Calculated properties

| crystal | symmetry | functional | result |
|---|---|---|---|
| NiCuAl2 | P4/mmm | PET-OMat-S (machine-learned potential) | elastic constant C44 100.3 GPa; Poisson's ratio (Hill average) 0.321; longitudinal speed of sound in a polycrystal 6.030 km/s; transverse speed of sound in a polycrystal 3.098 km/s; elastic Debye temperature 444.1 K |
| Hf4Zr3Al | P-6m2 | SevenNet-0 (machine-learned potential) | elastic constant C44 15.22 GPa; highest zone-centre vibration of the computed cell 212.7 cm⁻¹; energy of mixing from HfZr and HfAl in the P-6m2 structure -48.98 meV/atom; Poisson's ratio (Hill average) 0.438; longitudinal speed of sound in a polycrystal 3.482 km/s; transverse speed of sound in a polycrystal 1.157 km/s |
| ScZnAlO$_4$ | R3m, no. 160 | rigid-ion Morse (force field) | elastic constant C44 77.99 GPa; Poisson's ratio (Hill average) 0.340; longitudinal speed of sound in a polycrystal 8.143 km/s; transverse speed of sound in a polycrystal 4.009 km/s; elastic Debye temperature 609.0 K |
| In$_3$GaTe$_2$Se$_2$ | P3m1, no. 156 | MACE-MPA-0+D3(BJ) (machine-learned potential) | elastic constant C44 6.92 GPa; Poisson's ratio (Hill average) 0.301 |
| Li$_9$Si$_4$ | P6$_3$/mmc, no. 194 | PET-OMat-S (machine-learned potential) | elastic constant C44 24.12 GPa; highest zone-centre vibration of the computed cell 486.2 cm⁻¹; Poisson's ratio (Hill average) 0.194; longitudinal speed of sound in a polycrystal 7.211 km/s; transverse speed of sound in a polycrystal 4.441 km/s; elastic Debye temperature 593.1 K |
| Mn$_3$Fe$_3$Co$_2$ | P$\bar{4}$m2, no. 115 | MACE-MPA-0 (machine-learned potential) | elastic constant C44 144.8 GPa; Poisson's ratio (Hill average) 0.259 |
| Ba$_2$HfZrO$_6$ | P4/mmm, no. 123 | PET-OMat-S (machine-learned potential) | elastic constant C44 88.76 GPa |
| In$_2$GaTe$_3$ | P$\bar{3}$m1, no. 164 | MACE-MPA-0 (machine-learned potential) | elastic constant C44 21.00 GPa; Poisson's ratio (Hill average) 0.298 |
| Sn$_2$Si$_3$Ge$_5$ | R3m, no. 160 | SevenNet-l3i5 (machine-learned potential) | elastic constant C44 25.21 GPa; Poisson's ratio (Hill average) 0.316; Vickers hardness (empirical estimate) 4.116 GPa |
| TiNbO4 | P-421m | MACE-MPA-0 (machine-learned potential) | elastic constant C44 71.98 GPa |
| Pb$_3$Cd$_2$S$_3$Te$_2$ | R3m, no. 160 | PET-OMAD-S (machine-learned potential) | elastic constant C44 27.60 GPa; Poisson's ratio (Hill average) 0.339; longitudinal speed of sound in a polycrystal 3.286 km/s; transverse speed of sound in a polycrystal 1.621 km/s; elastic Debye temperature 182.9 K |
| Sn2GeSi | P3m1 | GFN1-xTB (tight binding) | elastic constant C44 15.81 GPa; Poisson's ratio (Hill average) 0.369; Vickers hardness (empirical estimate) 2.434 GPa |